Simulation summary

## bare Ru(0001), methoxo(methyl)bis(methylcyclopentadienyl)hafnium adsorbed on a full inhibitor layer of ethanol (bound by EtOH → C2H5O* + ½ H2; 5.7 per nm²), 1.57 nm² cell
r²SCAN+rVV10 results
remark: not checked against measurements
E<sub>ads</sub> of the molecule (negative = bound): -0.59 eV

## reaction SiH3N(C(CH3)(NCH3))(CH3)* → Me-amd* + SiH3* on Sc/Si-terminated ScSi(010) (axes c < a < b), Me-amd: N,N'-dimethylacetamidinate
harmonic transition-state theory on rev-vdW-DF2 results
remark: this method missed its lab check on barriers; it probably has a faster way to split
lg(k<sub>fwd</sub>/s⁻¹) at 200 °C: 12.3
lg(k<sub>fwd</sub>/s⁻¹) at 300 °C: 12.6
lg(k<sub>fwd</sub>/s⁻¹) at 400 °C: 12.8
log10 of the reaction probability per incident gas molecule at 300 °C: 0.0

## substrate-free HfO<sub>2</sub> film with a thickness of 6 cation layers, cut parallel to the (010) plane of the polar Pca21 crystal, polar c axis, coverage of 4 H<sub>2</sub>O per 26 Å² on each face
r²SCAN+rVV10 results
remark: not checked against measurements
cation interlayer distance d_1,2, counted from the surface and averaged over the two sides of the slab: 2.296 Å
cation interlayer distance d_2,3, counted from the surface and averaged over the two sides of the slab: 2.687 Å
cation interlayer distance d_3,4, counted from the surface and averaged over the two sides of the slab: 2.323 Å

## cyclo[C(CH<sub>3</sub>)(O)CHCHCHCH]_ad → CH<sub>3</sub>C(O)CHCHCHCH_ad on the (211) surface of Rh
harmonic transition-state theory on r²SCAN+rVV10//rev-vdW-DF2 results
remark: the same calculation in rev-vdW-DF2 missed its lab check on barriers; the slab's lower magnetic state isn't used
lg(k<sub>fwd</sub>/s⁻¹) at 200 °C: 5.5
lg(k<sub>fwd</sub>/s⁻¹) at 300 °C: 6.9
lg(k<sub>fwd</sub>/s⁻¹) at 400 °C: 7.9
log10 k<sub>b</sub>(300 °C) in s⁻¹, backward reaction: 1.9

## gas-phase dissociative ionization e⁻ + TaCl3(OiPr) → TaCl2(OiPr)⁺ + Cl + 2 e⁻
r²SCAN-D4//ωB97X-D3(BJ) results
remark: not checked against measurements
thermochemical threshold at 0 K: 11.01 eV

## dissociation of adsorbed cyclo[C(CH<sub>2</sub>CH<sub>3</sub>)CH<sub>2</sub>CH<sub>2</sub>CH<sub>2</sub>CH] into cyclo[C(CH<sub>2</sub>CH<sub>3</sub>)CH<sub>2</sub>CH<sub>2</sub>CHCH]* and H* on Al/Co-terminated CoAl(110)
RPBE//rev-vdW-DF2 results
E<sub>TS</sub> − E(gas-phase reactant): 0.80 eV

## gas-phase reaction RhF3 → RhF2 + F
a collision-limit estimate on CCSD(T)//PBE0-D3(BJ) with Lindemann falloff results
remark: not checked against measurements; the program warned about an electronic state
log10 of the upper-bound rate coefficient in s⁻¹ (300 °C, 100 Pa N<sub>2</sub> buffer gas): -6.7

## w-GaN:Lu with Lu at 41.7% of cation sites, zero stress, one Ga<sub>28</sub>Lu<sub>20</sub>N<sub>48</sub> special quasirandom structure (SQS)
DFT (LDA) results
remark: not checked against measurements
low-frequency dielectric constant for E ⊥ c, clamped cell: 10.88
static dielectric constant along c at fixed strain: 13.39

## SnO<sub>2</sub> (P42/mnm) with a substitutional molybdenum concentration of 1.1×10²¹ cm⁻³ (4.17% of the tin positions), neutral dopants arranged periodically, fixed undoped r2SCAN cell, without spin-orbit interaction
HSE06 on r²SCAN geometries results
remark: not checked against measurements
mean energy of the majority-spin Mo d level in the conduction band (above the valence band edge): 4.33 eV
bottom of the majority-spin Mo d level in the conduction band (above the valence band edge): 4.30 eV
top of the majority-spin Mo d level in the conduction band (above the valence band edge): 4.35 eV
filling of the majority-spin Mo d level in the conduction band: 0.0 %
share on Mo of the majority-spin Mo d level in the conduction band: 74 %

## zinc-blende Si<sub>0.5</sub>Ge<sub>0.5</sub>, complex of a F interstitial defect and a Si vacancy, ordered alloy, total magnetic moment 2 μB for q = -1 and 1 μB for q = -2
DD-r²SCAN results
remark: the same atoms are lower as another defect; the spin is unsure
(-/2-) level relative to the valence band maximum: 1.01 eV
(-/2-) level's depth below the conduction band minimum: 0.08 eV

## neutral Na atom interacting with a neutral Si atom in vacuum, CM-frame energies, classical scattering off the repulsive wall of the lowest electronic state found
scalar-relativistic Hartree-Fock results
remark: not checked against measurements
momentum transfer cross-section σ<sub>mt</sub> at a collision energy of 100 eV: 2.37 Å²
momentum transfer cross-section σ<sub>mt</sub> at a collision energy of 300 eV: 1.34 Å²
momentum transfer cross-section σ<sub>mt</sub> at a collision energy of 1000 eV: 0.563 Å²
momentum transfer cross-section σ<sub>mt</sub> at a collision energy of 3000 eV: 0.223 Å²

## amorphous In-Ga-Zn oxide (In:Ga:Zn = 4:1:1), O atom (bonded to 2 In and 1 Ga at 1.85 to 2.25 Å), defect-free, quenched sample 3
LAK on r²SCAN geometries results
remark: such values missed their lab check; a learned potential made the glass
nuclear quadrupole coupling constant C_Q of ¹⁷O: 5.26 MHz

## interstitial Rb solute atom in hydrogen-containing amorphous silicon nitride (SiN:H, 20% H), q = +1, midgap Fermi level, mean over the most stable site in each supercell
r²SCAN+rVV10 on r²SCAN geometries results
remark: not checked against measurements; the glass is a bond-switching model; the guest binds to a flaw of the glass in some cells
formation energy in the Rb-rich limit (bulk Rb reference): -1.23 eV
solution energy (atomic Rb reference): -2.05 eV

## clean copper (111) surface, reaction CH3O3S* → CH3O2S* + O* at a full inhibitor layer of methanesulfonic acid (bound by MeSO3H → CH3SO3* + ½ H2; 5.4 per nm²), A = 1.48 nm² per cell
rev-vdW-DF2//r²SCAN+rVV10 results
remark: r2SCAN+rVV10 missed its lab check on layers' densities and losses; other bonds change too; the initial surface has a lower form; the products may lie far above their lowest places
E<sub>rxn</sub>, adsorbed final state: 0.69 eV

## gas-phase reaction SiF3(NH2) → SiF2(NH2) + F
PBE0-D3(BJ) results
bond-breaking enthalpy at 298 K: 655.0 kJ mol⁻¹
reaction entropy at 298 K and 1 bar: 142 J/(mol K)

## reaction Mo((CH3)3CN)2(N(CH3)2)2(NH2)* → Mo((CH3)3CN)2(HN(CH3)2)(N(CH3)2)(NH)* on Mo/N-terminated β-Mo2N(001)
harmonic transition-state theory on optB88-vdW//rev-vdW-DF2 results
remark: the same calculation in rev-vdW-DF2 missed its lab check on barriers; the program warned about an electronic state; a much lower path may exist
lg(k<sub>fwd</sub>/s⁻¹) at 200 °C: -7.4
lg(k<sub>fwd</sub>/s⁻¹) at 300 °C: -3.6
lg(k<sub>fwd</sub>/s⁻¹) at 400 °C: -0.9
log10 k<sub>b</sub>(300 °C) in s⁻¹, backward reaction: -2.4